Simulation summary

PBEsol predicts that the (10$\bar{1}$0) facet of Pt$_3$Pd (space group P6$_3$/mmc) (slab thickness = 9.4 Å) (remark: doubtful) has a DOS near E$_F$ (about ±0.2 eV) of 1.153 states/eV per atom.
PBEsol gives substitutional palladium on the lithium site (Pd$_{Li}$) in Li$_2$Sn$_2$Se$_3$ (space group P$\bar{1}$) (1/10 substitution) a substitution energy of 2.13 eV.